First-principles data

crystal; symmetry; method; formation enthalpy [eV per atom]
hexagonal SrHI; P-6m2, #187; r2SCAN+rVV10; -1.34